Calculated properties

formula, space group, theory, density of states within about 0.2 eV of the Fermi level [states/eV per atom]
C3Si5, Pm, r2SCAN meta-GGA, 0.231
Mo3N4Ta, P2/m, DFT-LDA, 0.481